{"compound": "orthorhombic indium gallium aluminum arsenide (InGa3Al2As6)", "space_group": "Pmm2", "method": "HSE12", "calculated bandgap energy [eV]": 1.69}
{"compound": "tetragonal yttrium platinum phosphide (YPt3P)", "space_group": "P4mm", "system": "-1% (001) biaxial strain", "method": "HSEsol", "remark": "without LO-TO splitting", "highest Γ-point phonon frequency [1/cm]": 468}
{"compound": "tetragonal MgAlGaSnAs4", "space_group": "I-4", "system": "external pressure of 1 GPa", "method": "DFT-HSE06", "remark": "without LO-TO splitting", "highest Γ-point phonon frequency [1/cm]": 344}
{"compound": "tetragonal W-Cu compound WCu2", "space_group": "I4/mmm", "system": "same cell size and shape as TaCu2", "method": "DFT-r2SCAN", "⟨dNN⟩ [Å]": 2.595, "⟨dNN⟩ (W site, 12-fold coordination) [Å]": 2.727}